DFT results

crystal; space group; system; method; direction-averaged lattice thermal conductivity κ_lat at 300 K from the HSE06 phonon BTE with one element's atomic mass altered [W/m-K]; lattice thermal conductivity along the most conductive direction at 300 K from the Boltzmann transport equation (HSE06, atomic mass of one element changed) [W/m-K]; HSE06 Boltzmann-transport lattice thermal conductivity κ_l along the poorest-conducting direction at 300 K after mass substitution on one element [W/m-K]; κ_L,max/κ_L,min at 300 K (HSE06 phonon BTE, mass of one element altered); mean lattice thermal conductivity κ_l at 300 K from HSE06 Boltzmann transport, with all elements monoisotopic and one assigned a different mass [W/m-K]; average fractional linewidth Γ/ω at T = 300 K from the HSE06 phonon BTE with a fictitious mass for one atomic species [%]
triclinic Ga2BaSiS6; P1; temperature: 300, mass of: Si, mass: 72.6; Boltzmann equation in the hybrid HSE06, with Si's mass set to 72.6; 0.84; 0.94; 0.76; 1.24; 0.86; 2.80